{"compound": "BaNb₂O₆", "space_group": "C2/m", "method": "r2SCAN", "average Ba-site bond length (6 nearest neighbors) [Å]": 2.667}
{"compound": "ordered Ba₂PCl₀.₅Br₀.₅", "space_group": "P2/m", "method": "r2SCAN", "average Ba-site bond length (6 nearest neighbors) [Å]": 3.329}